Calculations on AlHI adsorbed on Al/Ir-terminated IrAl(110) with rev-vdW-DF2 (remark: a bond is so stretched that an adsorbate may be little more than its pieces; some starts fell apart, so it may be short-lived) yield a nearest-neighbour Al_ads–Ir_surf distance of 2.38 Å, a shortest bond between an Al atom of the adsorbate and an Al atom of the surface of 2.92 Å, a nearest-neighbour H_ads–Ir_surf distance of 1.64 Å and an Al–I bond distance in the adsorbate of 2.47 Å.